{"compound": "TaN", "space_group": "Pm", "measured": "TaN (hexagonal, P-62m): cohesive energy 7.8 eV per atom (atomization enthalpy at 298 K, thermochemical cycle); TaN (ε, hexagonal, P-62m): density 13800 kg/m³", "method": "r2SCAN", "density [g cm⁻³]": 14.60, "energy above the convex hull of competing phases [meV/atom]": 28, "cohesive energy (E_coh) [eV atom⁻¹]": 7.70, "Fermi-level density of states [per eV per atom]": 0.08}
{"compound": "Ga37As34", "space_group": "P3", "method": "r2SCAN+rVV10", "density [g cm⁻³]": 5.29, "energy above the convex hull of competing phases [meV/atom]": 53, "cohesive energy (E_coh) [eV atom⁻¹]": 3.41, "Fermi-level density of states [per eV per atom]": 0.09}
{"compound": "Na₅TlCo₂Hf₂V₆O₂₄", "space_group": "No. 15", "method": "r2SCAN+U", "density [g cm⁻³]": 4.82, "energy above the convex hull of competing phases [meV/atom]": -3}
{"compound": "Ca2MoO5", "space_group": "C2", "method": "r2SCAN", "density [g cm⁻³]": 3.54, "energy above the convex hull of competing phases [meV/atom]": 71, "cohesive energy (E_coh) [eV atom⁻¹]": 5.80}
{"compound": "Li2SnV2O6", "space_group": "Pnma", "method": "r2SCAN+U", "density [g cm⁻³]": 4.92, "energy above the convex hull of competing phases [meV/atom]": 27}
{"compound": "ScAg₃Hg₂", "space_group": "No. 12", "method": "r2SCAN", "density [g cm⁻³]": 11.01, "energy above the convex hull of competing phases [meV/atom]": 44, "cohesive energy (E_coh) [eV atom⁻¹]": 2.41, "Fermi-level density of states [per eV per atom]": 0.40}
{"compound": "Fe₄Sb₅Te₃", "space_group": "No. 1", "system": "spin polarization neglected", "method": "r2SCAN", "density [g cm⁻³]": 8.25, "cohesive energy (E_coh) [eV atom⁻¹]": 3.11, "Fermi-level density of states [per eV per atom]": 0.66}
{"compound": "Ca₄Y₆ZnGe₆", "space_group": "No. 162", "method": "r2SCAN", "density [g cm⁻³]": 4.65, "cohesive energy (E_coh) [eV atom⁻¹]": 4.20, "Fermi-level density of states [per eV per atom]": 0.119}
{"compound": "WO3", "space_group": "Ima2", "measured": "WO3 (P21/c): density 7.16 g/cm³ (specific gravity), cohesive energy 2439.8 kJ/mol (atomisation enthalpy at 298 K)", "method": "r2SCAN", "density [g cm⁻³]": 7.07, "energy above the convex hull of competing phases [meV/atom]": 11, "cohesive energy (E_coh) [eV atom⁻¹]": 6.43}
{"compound": "CuAl2PN4", "space_group": "I-42m", "method": "r2SCAN", "density [g cm⁻³]": 4.27, "energy above the convex hull of competing phases [meV/atom]": -49, "cohesive energy (E_coh) [eV atom⁻¹]": 5.21}
{"compound": "OsSbO₄", "space_group": "No. 15", "method": "r2SCAN", "density [g cm⁻³]": 8.22, "energy above the convex hull of competing phases [meV/atom]": 28, "cohesive energy (E_coh) [eV atom⁻¹]": 4.92}
{"compound": "Ba₃HgMn₄(SO₄)₈", "space_group": "No. 1", "method": "r2SCAN+U", "density [g cm⁻³]": 3.94, "energy above the convex hull of competing phases [meV/atom]": 21}
{"compound": "La₂Pd₃Ga₇", "space_group": "No. 187", "method": "r2SCAN", "density [g cm⁻³]": 8.09, "energy above the convex hull of competing phases [meV/atom]": 87, "cohesive energy (E_coh) [eV atom⁻¹]": 4.04, "Fermi-level density of states [per eV per atom]": 0.29}
{"compound": "Pb₂Pa₂O₇", "space_group": "No. 227", "method": "r2SCAN+rVV10", "density [g cm⁻³]": 8.89, "energy above the convex hull of competing phases [meV/atom]": 98, "cohesive energy (E_coh) [eV atom⁻¹]": 6.51}
{"compound": "CaBeC", "space_group": "No. 129", "method": "HSEsol", "density [g cm⁻³]": 2.39, "energy above the convex hull of competing phases [meV/atom]": 148}
{"compound": "PdAuSe₄", "space_group": "No. 12", "system": "spin polarization neglected", "method": "r2SCAN+rVV10", "density [g cm⁻³]": 8.38, "cohesive energy (E_coh) [eV atom⁻¹]": 3.31, "Fermi-level density of states [per eV per atom]": 0.35}